First-principles data

elemental tantalum (Im-3m), Ar diffusing interstitially, in a 1 bar argon atmosphere, treated as a dilute solid solution with no compound phases by r2SCAN+rVV10 + harmonic transition-state theory on rescaled r2SCAN geometries and vibrations (remark: not checked against measurements) → base-10 logarithm of the permeability in atoms per meter per second at 100 °C -108.5, base-10 logarithm of the permeability in atoms per meter per second at 400 °C -53.4, base-10 logarithm of the permeability in atoms per meter per second at 800 °C -27.8
Al3Sc (Pm-3m), S migration by the interstitial mechanism, under 1 bar of S2, as if the solution stayed dilute and no compound formed by r2SCAN+rVV10 + harmonic transition-state theory on rescaled r2SCAN geometries and vibrations (remark: not checked against measurements) → base-10 logarithm of the permeability in atoms per meter per second at 400 °C 1.0
CoSi2 (Fm-3m), B migration by the interstitial mechanism, at rest B takes a site of Co and pushes that atom out, under 1 bar each of B2H6 and H2, as if the solution stayed dilute and no compound formed by RPBE + harmonic transition-state theory on rescaled r2SCAN geometries and vibrations (remark: not checked against measurements; the lowest interstitial has a host atom off its site, which may take a high barrier to reach; in the undisturbed crystal it would dissolve less, bind to vacancies much more strongly and perhaps move faster; reaching this path from the most stable site may cost more) → base-10 logarithm of the permeability in atoms per meter per second at 100 °C -10.4
pentatitanium trisilicide (P6₃/mcm), C diffusing interstitially, along [001], the fastest diffusion direction, p(CH₄) = p(H₂) = 1 bar, assuming a dilute solution and no compound formation by r2SCAN + harmonic transition-state theory (remark: not checked against measurements; a lower path may have been missed; beyond the dilute limit, so only a formal value) → base-10 logarithm of the permeability in atoms per meter per second at 100 °C -5.6, base-10 logarithm of the permeability in atoms per meter per second at 400 °C 9.0, base-10 logarithm of the permeability in atoms per meter per second at 800 °C 16.0
tungsten mononitride (Pm-3m), He diffusing interstitially, in a 1 bar helium atmosphere, treated as a dilute solid solution with no compound phases by RPBE + harmonic transition-state theory on rescaled r2SCAN geometries and vibrations (remark: not checked against measurements; one saddle of the network is mostly a move of host atoms, with an assumed prefactor; a lower path may have been missed) → base-10 logarithm of the permeability in atoms per meter per second at 100 °C -72.8, base-10 logarithm of the permeability in atoms per meter per second at 400 °C -33.2, base-10 logarithm of the permeability in atoms per meter per second at 800 °C -14.8
TiTaN₂ (I4₁/amd), F diffusing interstitially, approximately isotropic, value for the fastest direction, F₂ gas at 1 bar, hypothetical dilute solid solution with no compound phases by r2SCAN + harmonic transition-state theory (remark: not checked against measurements; the real crystal is probably full of vacancies, unlike this ideal one) → base-10 logarithm of the permeability in atoms per meter per second at 100 °C -11.4, base-10 logarithm of the permeability in atoms per meter per second at 400 °C 1.8, base-10 logarithm of the permeability in atoms per meter per second at 800 °C 8.0
tantalum(III) nitride (P-6m2), Cl diffusing interstitially, parallel to [001], the direction of highest diffusivity, in Cl₂ gas at 1 bar, treated as a dilute solid solution with no compound phases, at equilibrium Cl replaces one N and pushes it off its site by PBEsol + harmonic transition-state theory on rescaled r2SCAN geometries and vibrations (remark: not checked against measurements; the small cell strains the interstitial, raising its energy; the small cell strains the saddle, raising its energy; a lower path may have been missed; reaching this path from the most stable site may cost more) → base-10 logarithm of the permeability in atoms per meter per second at 100 °C -151.2, base-10 logarithm of the permeability in atoms per meter per second at 400 °C -76.0, base-10 logarithm of the permeability in atoms per meter per second at 800 °C -41.2
Ni₂Al₃ (P-3m1), S diffusing interstitially, ground state S_Ni with the Ni atom pushed out, fast direction lying in (001), p(S₂) = 1 bar, infinite dilution, compound formation suppressed by PBEsol + harmonic transition-state theory on rescaled r2SCAN geometries and vibrations (remark: not checked against measurements; the lowest interstitial has a host atom off its site, which may take a high barrier to reach; in the undisturbed crystal it would dissolve less, bind to vacancies more strongly and perhaps move faster; one saddle of the network is mostly a move of host atoms, with an assumed prefactor; reaching this path from the most stable site may cost more) → base-10 logarithm of the permeability in atoms per meter per second at 100 °C 4.5, base-10 logarithm of the permeability in atoms per meter per second at 400 °C 10.5, base-10 logarithm of the permeability in atoms per meter per second at 800 °C 13.3
molybdenum mononitride (Pnma), He diffusing interstitially, at 1 bar He, parallel to [010] (fastest direction), dilute-solution model ignoring compound formation by PBEsol + harmonic transition-state theory on rescaled r2SCAN geometries and vibrations (remark: not checked against measurements; the defect's cell may have distorted, which slightly raises its energy) → base-10 logarithm of the permeability in atoms per meter per second at 100 °C -65.3, base-10 logarithm of the permeability in atoms per meter per second at 400 °C -29.3, base-10 logarithm of the permeability in atoms per meter per second at 800 °C -12.6
wolfram (Pm-3n), S diffusing interstitially, exposed to H₂S and H₂ at 1 bar each, extrapolated from infinite dilution, ignoring compound formation by RPBE + harmonic transition-state theory on rescaled r2SCAN geometries and vibrations (remark: not checked against measurements) → base-10 logarithm of the permeability in atoms per meter per second at 100 °C -48.2, base-10 logarithm of the permeability in atoms per meter per second at 400 °C -17.9, base-10 logarithm of the permeability in atoms per meter per second at 800 °C -3.8
moly disilicide (I4/mmm), Cl diffusing interstitially, mechanism: Cl kicks out Si en route, direction: fastest within (001), gas: 1 bar Cl₂, dilute limit, no compound formed by r2SCAN + harmonic transition-state theory (remark: not checked against measurements; one saddle of the network is mostly a move of host atoms, with an assumed prefactor) → base-10 logarithm of the permeability in atoms per meter per second at 100 °C -111.0, base-10 logarithm of the permeability in atoms per meter per second at 400 °C -53.5, base-10 logarithm of the permeability in atoms per meter per second at 800 °C -26.9
nickel disilicide (Fm-3m), N diffusing interstitially, at 1 bar N₂, assuming a dilute solution and no compound formation by r2SCAN+rVV10 + harmonic transition-state theory on rescaled r2SCAN geometries and vibrations (remark: not checked against measurements) → base-10 logarithm of the permeability in atoms per meter per second at 100 °C -5.6, base-10 logarithm of the permeability in atoms per meter per second at 400 °C 5.4, base-10 logarithm of the permeability in atoms per meter per second at 800 °C 10.4
RhAl (Pm-3m), S migration by the interstitial mechanism, under 1 bar each of H2S and H2, as if the solution stayed dilute and no compound formed by RPBE + harmonic transition-state theory on rescaled r2SCAN geometries and vibrations (remark: not checked against measurements; the small cell strains the interstitial, raising its energy; the small cell strains the saddle, raising its energy) → base-10 logarithm of the permeability in atoms per meter per second at 100 °C -61.2, base-10 logarithm of the permeability in atoms per meter per second at 400 °C -25.1, base-10 logarithm of the permeability in atoms per meter per second at 800 °C -8.2
Pt (Fm-3m), I migration by the interstitial mechanism, on the way I takes a site of Pt and pushes that atom out, under 1 bar each of HI and H2, as if the solution stayed dilute and no compound formed by r2SCAN+rVV10 + harmonic transition-state theory on rescaled r2SCAN geometries and vibrations (remark: not checked against measurements; run without spin, though r2SCAN would give the crystal moments; the small cell strains the interstitial, raising its energy; the small cell strains the saddle, raising its energy; one saddle of the network is mostly a move of host atoms, with an assumed prefactor) → base-10 logarithm of the permeability in atoms per meter per second at 100 °C -91.7, base-10 logarithm of the permeability in atoms per meter per second at 400 °C -42.9, base-10 logarithm of the permeability in atoms per meter per second at 800 °C -20.2
nickel monosilicide (Pnma), I diffusing interstitially, in its stable configuration I displaces Si and occupies its site, along [010], where diffusion is fastest, HI and H₂ partial pressures of 1 bar each, dilute limit assumed, compound formation neglected by RPBE + harmonic transition-state theory on rescaled r2SCAN geometries and vibrations (remark: not checked against measurements; the lowest interstitial has a host atom off its site, which may take a high barrier to reach; the small cell strains the interstitial, raising its energy; the small cell strains the saddle, raising its energy; one saddle of the network is mostly a move of host atoms, with an assumed prefactor) → base-10 logarithm of the permeability in atoms per meter per second at 100 °C -97.9, base-10 logarithm of the permeability in atoms per meter per second at 400 °C -46.8, base-10 logarithm of the permeability in atoms per meter per second at 800 °C -23.1
niobium trialuminide (I4/mmm), Cl diffusing interstitially, along the fastest axis, parallel to the (001) plane, HCl and H₂ partial pressures of 1 bar each, dilute-solution approximation, compound formation neglected by r2SCAN+rVV10 + harmonic transition-state theory on rescaled r2SCAN geometries and vibrations (remark: not checked against measurements) → base-10 logarithm of the permeability in atoms per meter per second at 100 °C -73.2, base-10 logarithm of the permeability in atoms per meter per second at 400 °C -32.8, base-10 logarithm of the permeability in atoms per meter per second at 800 °C -14.0
vanadium disilicide (P6₂22), P diffusing interstitially, P kicks out Si and occupies its site en route, parallel to [001], the direction of fastest transport, in 1 bar P2, dilute-solution approximation, ignoring compound precipitation by RPBE + harmonic transition-state theory on rescaled r2SCAN geometries and vibrations (remark: not checked against measurements; one saddle of the network is mostly a move of host atoms, with an assumed prefactor; a lower path may have been missed) → base-10 logarithm of the permeability in atoms per meter per second at 100 °C -43.2, base-10 logarithm of the permeability in atoms per meter per second at 400 °C -16.1, base-10 logarithm of the permeability in atoms per meter per second at 800 °C -3.6
V (Im-3m), B migration by the interstitial mechanism, under 1 bar each of B2H6 and H2, as if the solution stayed dilute and no compound formed by r2SCAN+rVV10 + harmonic transition-state theory on rescaled r2SCAN geometries and vibrations (remark: the same calculation in r2SCAN missed its lab check on diffusivities; run without spin, though r2SCAN would give the crystal moments; beyond the dilute limit, so only a formal value) → base-10 logarithm of the permeability in atoms per meter per second at 100 °C 22.4, base-10 logarithm of the permeability in atoms per meter per second at 400 °C 25.1, base-10 logarithm of the permeability in atoms per meter per second at 800 °C 26.5
tungsten silicide (I4/mmm), Cl diffusing interstitially, along the fastest axis, parallel to the (001) plane, HCl and H₂ partial pressures of 1 bar each, dilute-solution approximation, compound formation neglected by r2SCAN + harmonic transition-state theory (remark: not checked against measurements) → base-10 logarithm of the permeability in atoms per meter per second at 100 °C -137.1, base-10 logarithm of the permeability in atoms per meter per second at 400 °C -68.3, base-10 logarithm of the permeability in atoms per meter per second at 800 °C -36.4
Ti₂AlC (P6₃/mmc), P diffusing interstitially, along the fastest axis, parallel to the (001) plane, PH₃ and H₂ partial pressures of 1 bar each, dilute-solution approximation, compound formation neglected by RPBE + harmonic transition-state theory on rescaled r2SCAN geometries and vibrations (remark: not checked against measurements; beyond the dilute limit, so only a formal value) → base-10 logarithm of the permeability in atoms per meter per second at 100 °C 20.9, base-10 logarithm of the permeability in atoms per meter per second at 400 °C 21.9, base-10 logarithm of the permeability in atoms per meter per second at 800 °C 22.6
cobalt monoaluminide (Pm-3m), Ar diffusing interstitially, in a 1 bar argon atmosphere, treated as a dilute solid solution with no compound phases by r2SCAN+rVV10 + harmonic transition-state theory on rescaled r2SCAN geometries and vibrations (remark: not checked against measurements; run without spin, though r2SCAN would give the crystal moments; the small cell strains the interstitial, raising its energy; the small cell strains the saddle, raising its energy) → base-10 logarithm of the permeability in atoms per meter per second at 100 °C -177.4, base-10 logarithm of the permeability in atoms per meter per second at 400 °C -91.5, base-10 logarithm of the permeability in atoms per meter per second at 800 °C -51.7
ruthenia (P4₂/mnm), P diffusing interstitially, along the fastest axis, parallel to the (001) plane, PH₃ and H₂ partial pressures of 1 bar each, dilute-solution approximation, compound formation neglected by PBEsol + harmonic transition-state theory on rescaled r2SCAN geometries and vibrations (remark: not checked against measurements; run without spin, though r2SCAN would give the crystal moments; one saddle of the network is mostly a move of host atoms, with an assumed prefactor; a lower path may have been missed) → base-10 logarithm of the permeability in atoms per meter per second at 100 °C -5.8
molybdenum hemicarbide (Pbcn), B diffusing interstitially, along [001], the fastest diffusion direction, p(B₂H₆) = p(H₂) = 1 bar, assuming a dilute solution and no compound formation by RPBE + harmonic transition-state theory on rescaled r2SCAN geometries and vibrations (remark: not checked against measurements; one saddle of the network is mostly a move of host atoms, with an assumed prefactor; beyond the dilute limit, so only a formal value) → base-10 logarithm of the permeability in atoms per meter per second at 400 °C 6.9, base-10 logarithm of the permeability in atoms per meter per second at 800 °C 14.7
cobalt monosilicide (P2₁3), P diffusing interstitially, resting configuration: P substitutes for Si and expels it, in P2 gas at 1 bar, ideal dilute solution without compound formation by RPBE + harmonic transition-state theory on rescaled r2SCAN geometries and vibrations (remark: not checked against measurements; one hop wasn't confirmed by a DFT saddle, so a barrier may be higher; reaching this path from the most stable site may cost more) → base-10 logarithm of the permeability in atoms per meter per second at 100 °C -54.7, base-10 logarithm of the permeability in atoms per meter per second at 400 °C -22.7, base-10 logarithm of the permeability in atoms per meter per second at 800 °C -7.7
hafnium metal (P6₃/mmc), F diffusing interstitially, fastest diffusion direction, nearly isotropic, p(HF) = p(H₂) = 1 bar, assuming a dilute solution and no compound formation by RPBE + harmonic transition-state theory on rescaled r2SCAN geometries and vibrations (remark: not checked against measurements; beyond the dilute limit, so only a formal value) → base-10 logarithm of the permeability in atoms per meter per second at 100 °C 6.3, base-10 logarithm of the permeability in atoms per meter per second at 400 °C 11.4
tungsten hemicarbide (P-31m), N diffusing interstitially, N on the C site with that C atom displaced, fastest direction, in the (001) plane, 1 bar each of NH₃ and H₂, dilute limit, no compound formation by RPBE + harmonic transition-state theory on rescaled r2SCAN geometries and vibrations (remark: not checked against measurements; the lowest interstitial has a host atom off its site, which may take a high barrier to reach; in the undisturbed crystal it would dissolve less, bind to vacancies more strongly and perhaps move faster; one saddle of the network is mostly a move of host atoms, with an assumed prefactor; reaching this path from the most stable site may cost more) → base-10 logarithm of the permeability in atoms per meter per second at 100 °C -16.4, base-10 logarithm of the permeability in atoms per meter per second at 400 °C 1.1, base-10 logarithm of the permeability in atoms per meter per second at 800 °C 9.4
zirconium boride (P6/mmm), O diffusing interstitially, along the fastest axis, parallel to the (001) plane, H₂O and H₂ partial pressures of 1 bar each, dilute-solution approximation, compound formation neglected by RPBE + harmonic transition-state theory on rescaled r2SCAN geometries and vibrations (remark: not checked against measurements) → base-10 logarithm of the permeability in atoms per meter per second at 100 °C -47.7, base-10 logarithm of the permeability in atoms per meter per second at 400 °C -17.6, base-10 logarithm of the permeability in atoms per meter per second at 800 °C -3.4
zirconium(IV) carbide (Fm-3m), F diffusing interstitially, resting configuration: F substitutes for C and expels it, in 1 bar HF + 1 bar H₂, ideal dilute solution without compound formation by RPBE + harmonic transition-state theory on rescaled r2SCAN geometries and vibrations (remark: not checked against measurements; reaching this path from the most stable site may cost more) → base-10 logarithm of the permeability in atoms per meter per second at 100 °C -57.0, base-10 logarithm of the permeability in atoms per meter per second at 400 °C -23.6, base-10 logarithm of the permeability in atoms per meter per second at 800 °C -8.1
NbB2 (P6/mmm), H migration by the interstitial mechanism, no tunneling, in the fastest direction, within the (001) plane, under 1 bar of H2, as if the solution stayed dilute and no compound formed by PBEsol + harmonic transition-state theory on rescaled r2SCAN geometries and vibrations (remark: not checked against measurements; the real crystal is probably full of vacancies, unlike this ideal one) → base-10 logarithm of the permeability in atoms per meter per second at 100 °C -15.7, base-10 logarithm of the permeability in atoms per meter per second at 400 °C -0.3, base-10 logarithm of the permeability in atoms per meter per second at 800 °C 6.9
TiSi2 (Fddd), I migration by the interstitial mechanism, at rest I takes a site of Si and pushes that atom out, with a the shortest axis and c the longest, in the fastest direction, along [001], under 1 bar each of HI and H2, as if the solution stayed dilute and no compound formed by RPBE + harmonic transition-state theory on rescaled r2SCAN geometries and vibrations (remark: not checked against measurements; the small cell strains the interstitial, raising its energy; the small cell strains the saddle, raising its energy; one saddle of the network is mostly a move of host atoms, with an assumed prefactor; one hop wasn't confirmed by a DFT saddle, so a barrier may be higher) → base-10 logarithm of the permeability in atoms per meter per second at 100 °C -89.3, base-10 logarithm of the permeability in atoms per meter per second at 400 °C -42.0, base-10 logarithm of the permeability in atoms per meter per second at 800 °C -20.0